Calculated properties

Formula; Symmetry; Theory; Remark; Alloy formation enthalpy from the F-43m parent compounds BP and GaP [meV atom⁻¹]
tetragonal GaBP2; P-4m2, No. 115; DFT (PBEsol); doubtful: the cell and its end members may not have kept one structure; 217.9